First-principles data

| Formula | Case | Method | Remark | Result |
|---|---|---|---|---|
| amorphous InGaZnO₄ generated with a cooling rate of 270 K/ps | O atom (bonded to 3 Ga and 1 Zn; to 3 Ga without the defect; 3.78 Å from the defect) at interstitial H (charge -1; as a hydroxyl; nearest metals Zn at 2.1 Å, Ga at 2.3 Å, Ga at 2.5 Å, In at 2.9 Å and In at 3.2 Å) | LAK on r2SCAN geometries | such values missed their lab check; a learned potential made the glass; metals trap two of the electrons, and in HSE06 such forms are almost never as stable as charge +1; includes a lasting rearrangement of the glass | oxygen-17 quadrupolar coupling C_Q -3.12 MHz |
| non-crystalline In–Ga–Zn oxide with [In]:[Ga]:[Zn] = 5:1:3 | O atom (bonded to 2 In and 2 Zn at 1.91 to 2.27 Å), defect-free, quenched sample 2 | HSE06 on r2SCAN geometries | such values missed their lab check; a learned potential made the glass | oxygen-17 quadrupolar coupling C_Q 2.13 MHz |
| amorphous indium gallium oxide with an atomic In:Ga ratio of 1:1 | O atom (bonded to 2 In and 1 Ga; 2.56 Å from the defect) at interstitial H (charge -1; as H on metal; nearest metals Ga at 1.6 Å, Ga at 2.0 Å, Ga at 2.8 Å, In at 3.2 Å and In at 3.2 Å) | HSE06 on r2SCAN geometries | such values missed their lab check; a learned potential made the glass; usually not the lowest form at this charge | oxygen-17 quadrupolar coupling C_Q 5.68 MHz |
| non-crystalline In–Ga–Zn oxide with [In]:[Ga]:[Zn] = 1:1:4 | O atom (bonded to 1 Ga and 2 Zn; 2.07 Å from the defect) at interstitial H (charge +1; as a hydroxyl; nearest metals Zn at 2.3 Å, Zn at 2.5 Å, Zn at 2.5 Å, In at 2.6 Å and Ga at 2.7 Å) | LAK on r2SCAN geometries | such values missed their lab check; a learned potential made the glass | oxygen-17 quadrupolar coupling C_Q 4.73 MHz |
| amorphous In₂O₃ (a-In₂O₃) | O atom (bonded to 3 In at 2.08 to 2.20 Å) (the higher in coupling of 2 such), defect-free, quenched sample 1 | LAK on r2SCAN geometries | such values missed their lab check; a learned potential made the glass | oxygen-17 quadrupolar coupling C_Q 3.19 MHz |
| amorphous In-Ga-Zn oxide (In:Ga:Zn = 3:1:2) | O atom (bonded to 1 In, 1 Ga and 2 Zn at 1.86 to 2.17 Å), defect-free, quenched sample 6 | r²SCAN | such values missed their lab check; a learned potential made the glass | oxygen-17 quadrupolar coupling C_Q -4.57 MHz; electric-field-gradient (EFG) asymmetry η 0.39 |
| non-crystalline In–Ga–Zn oxide with [In]:[Ga]:[Zn] = 2:1:1 | O atom (bonded to 2 In and 2 Zn; 3.82 Å from the defect) at interstitial H (charge +1; as a hydroxyl; nearest metals Zn at 2.2 Å, Ga at 2.4 Å, Zn at 2.4 Å, In at 2.6 Å and In at 2.8 Å) | LAK on r2SCAN geometries | such values missed their lab check; a learned potential made the glass | oxygen-17 quadrupolar coupling C_Q 0.88 MHz |
| non-crystalline In–Ga–Zn oxide with [In]:[Ga]:[Zn] = 1:3:6 | O atom (bonded to 2 Ga and 1 Zn; to 3 Ga and 1 Zn without the defect; 2.16 Å from the defect) at an O vacancy (charge +2; the missing O was bonded to 1 Ga and 2 Zn; nearest metals Ga at 1.8 Å, Zn at 2.6 Å, Zn at 3.0 Å, Zn at 3.3 Å and Zn at 3.5 Å) | HSE06 on r2SCAN geometries | such values missed their lab check; a learned potential made the glass; includes a lasting rearrangement of the glass | oxygen-17 quadrupolar coupling C_Q 4.04 MHz |
| amorphous indium zinc oxide with an atomic In:Zn ratio of 1:3 | O atom (bonded to 1 In and 3 Zn; to 1 In and 4 Zn without the defect; 2.48 Å from the defect) at an O vacancy holding one H (charge +1; as H on metal; the missing O was bonded to 2 In and 2 Zn; nearest metals Zn at 1.8 Å, In at 2.2 Å, In at 2.4 Å, Zn at 2.6 Å and Zn at 3.0 Å) | LAK on r2SCAN geometries | such values missed their lab check; a learned potential made the glass; the sign means little, as η is near 1 | oxygen-17 quadrupolar coupling C_Q 1.08 MHz |
| non-crystalline In–Ga–Zn oxide with [In]:[Ga]:[Zn] = 4:2:3 | O atom (bonded to 2 In and 2 Zn; 2.98 Å from the defect) at interstitial H (charge +1; as a hydroxyl; nearest metals Zn at 2.3 Å, In at 2.4 Å, Ga at 2.5 Å, Zn at 2.7 Å and In at 3.0 Å) | LAK on r2SCAN geometries | such values missed their lab check; a learned potential made the glass; includes a lasting rearrangement of the glass | oxygen-17 quadrupolar coupling C_Q -2.12 MHz |
| amorphous indium zinc oxide with an atomic In:Zn ratio of 1:1 | O atom (bonded to 3 In and 1 Zn; 2.59 Å from the defect) at an O vacancy holding two H (charge 0; as two H on metals; the missing O was bonded to 4 In; nearest metals In at 2.1 Å, In at 2.2 Å, In at 2.2 Å, In at 2.3 Å and Zn at 3.5 Å) | HSE06 on r2SCAN geometries | such values missed their lab check; a learned potential made the glass; the sign means little, as η is near 1 | oxygen-17 quadrupolar coupling C_Q -3.16 MHz |
| non-crystalline In–Ga–Zn oxide with [In]:[Ga]:[Zn] = 1:1:2 | O atom (neighbours Ga at 1.85 Å (which has 4 O), Zn at 1.98 Å (3 O), Zn at 2.01 Å (4 O), Zn at 2.29 Å (4 O); 2.66 Å from the defect) at an O vacancy holding one H (charge -1; as H on metal; the missing O was bonded to 1 In and 2 Zn; nearest metals Zn at 1.6 Å, Zn at 1.9 Å, In at 2.0 Å, Zn at 3.0 Å and Zn at 3.1 Å) | HSE06 on r2SCAN geometries | such values missed their lab check; a learned potential made the glass; it may ionize in a larger cell; metals trap two of the electrons, and in HSE06 such forms are almost never as stable as charge +1 | oxygen-17 quadrupolar coupling C_Q -3.77 MHz; electric-field-gradient (EFG) asymmetry η 0.72 |
| amorphous Ga-Zn oxide (Ga:Zn = 1:5) | O atom (bonded to 3 Zn at 1.89 to 1.92 Å), defect-free, quenched sample 1 | LAK on r2SCAN geometries | such values missed their lab check; a learned potential made the glass | oxygen-17 quadrupolar coupling C_Q 4.30 MHz |
| non-crystalline In–Ga–Zn oxide with [In]:[Ga]:[Zn] = 1:2:1 | O atom (bonded to 2 In and 1 Ga; 1.69 Å from the defect) at interstitial H (charge +1; as a hydroxyl; nearest metals Zn at 2.4 Å, Ga at 2.4 Å, In at 2.4 Å, Ga at 2.8 Å and In at 2.8 Å) | r²SCAN | such values missed their lab check; a learned potential made the glass | oxygen-17 quadrupolar coupling C_Q 4.60 MHz; electric-field-gradient (EFG) asymmetry η 0.37 |
| non-crystalline In–Ga–Zn oxide with [In]:[Ga]:[Zn] = 5:1:6 | O atom (bonded to 2 In and 2 Zn at 1.88 to 2.20 Å), defect-free, quenched sample 1 | LAK on r2SCAN geometries | such values missed their lab check; a learned potential made the glass; the sign means little, as η is near 1 | oxygen-17 quadrupolar coupling C_Q 1.99 MHz |
| amorphous In-Ga-Zn oxide (In:Ga:Zn = 2:3:1) | O atom (bonded to 2 In, 1 Ga and 1 Zn; 3.43 Å from the defect) at an O vacancy holding one H (charge -1; as H on metal; the missing O was bonded to 2 In and 1 Ga; nearest metals Ga at 1.8 Å, In at 2.2 Å, In at 2.2 Å, Ga at 3.4 Å and In at 3.5 Å) | LAK on r2SCAN geometries | such values missed their lab check; a learned potential made the glass; it may ionize in a larger cell; metals trap two of the electrons, and in HSE06 such forms are almost never as stable as charge +1; includes a lasting rearrangement of the glass | oxygen-17 quadrupolar coupling C_Q 2.55 MHz |
| amorphous gallium zinc oxide with an atomic Ga:Zn ratio of 1:1 | O atom (bonded to 1 Ga and 2 Zn at 1.80 to 1.93 Å) (the lower in coupling of 2 such), defect-free, quenched sample 1 | LAK on r2SCAN geometries | such values missed their lab check; a learned potential made the glass | oxygen-17 quadrupolar coupling C_Q 4.33 MHz |
| non-crystalline In–Ga–Zn oxide with [In]:[Ga]:[Zn] = 1:4:1 | O atom (bonded to 2 Ga and 1 Zn; 3.23 Å from the defect) at an O vacancy holding one H (charge +1; as H on metal; the missing O was bonded to 1 In and 2 Ga; nearest metals Ga at 1.7 Å, Ga at 1.9 Å, In at 2.2 Å, Ga at 3.4 Å and In at 3.4 Å) | HSE06 on r2SCAN geometries | such values missed their lab check; a learned potential made the glass | oxygen-17 quadrupolar coupling C_Q 5.54 MHz |
| amorphous indium zinc oxide with an atomic In:Zn ratio of 1:5 | O atom (bonded to 4 Zn; 2.22 Å from the defect) at an O vacancy holding one H (charge +1; as H on metal; the missing O was bonded to 4 Zn; nearest metals Zn at 1.9 Å, Zn at 2.0 Å, Zn at 2.0 Å, Zn at 2.8 Å and Zn at 3.1 Å) | r²SCAN | such values missed their lab check; a learned potential made the glass | oxygen-17 quadrupolar coupling C_Q -2.16 MHz; electric-field-gradient (EFG) asymmetry η 0.69 |
| amorphous indium gallium oxide with an atomic In:Ga ratio of 1:2 | O atom (bonded to 1 In and 2 Ga; 3.88 Å from the defect) at interstitial H (charge +1; as a hydroxyl; nearest metals Ga at 2.5 Å, Ga at 2.6 Å, In at 2.7 Å, Ga at 2.7 Å and In at 2.9 Å) | LAK on r2SCAN geometries | such values missed their lab check; a learned potential made the glass; includes a lasting rearrangement of the glass | oxygen-17 quadrupolar coupling C_Q 5.94 MHz |
| amorphous indium gallium oxide with an atomic In:Ga ratio of 1:5 | O atom (bonded to 3 Ga; 3.42 Å from the defect) at interstitial H (charge -1; as a hydroxyl; nearest metals Ga at 2.6 Å, Ga at 2.6 Å, Ga at 2.7 Å, Ga at 2.8 Å and Ga at 2.8 Å) | LAK on r2SCAN geometries | such values missed their lab check; a learned potential made the glass; metals trap two of the electrons, and in HSE06 such forms are almost never as stable as charge +1; includes a lasting rearrangement of the glass | oxygen-17 quadrupolar coupling C_Q 4.31 MHz |
| amorphous In-Ga-Zn oxide (In:Ga:Zn = 2:2:1) | O atom (bonded to 3 Ga and 1 Zn; 3.76 Å from the defect) at interstitial H (charge -1; as H on metal; nearest metals In at 1.9 Å, In at 2.0 Å, Ga at 2.8 Å, Ga at 3.0 Å and In at 3.3 Å) | HSE06 on r2SCAN geometries | such values missed their lab check; a learned potential made the glass; usually not the lowest form at this charge; the sign means little, as η is near 1 | oxygen-17 quadrupolar coupling C_Q 1.91 MHz |
| amorphous indium zinc oxide with an atomic In:Zn ratio of 1:2 | O atom (bonded to 2 In and 2 Zn at 1.93 to 2.32 Å), defect-free, quenched sample 1 | HSE06 on r2SCAN geometries | such values missed their lab check; a learned potential made the glass | oxygen-17 quadrupolar coupling C_Q 1.80 MHz |